Calculated properties

Compound, Space group, Functional, Result
C15H15CuNO5, P21, r2SCAN+rVV10, formation enthalpy -0.31 eV per atom
BiNiTi, Pmma, r2SCAN+rVV10, "mean ε2 over 800–2500 nm (interband only, no Drude term) 28"
La4CaSb5, Immm, r2SCAN+rVV10, partial DOS of Ca 3d states at EF per eV and Ca atom 0.20; partial DOS of La 5d states at EF per eV and La atom 0.18; partial DOS of La 4f states at EF per eV and La atom 0.097; partial DOS of Sb 5s states at EF per eV and Sb atom 0.003; partial DOS of Sb 5p states at EF per eV and Sb atom 0.68
MnMgSiO5, P-1, r2SCAN+U, calculated Eg^dir 2.07 eV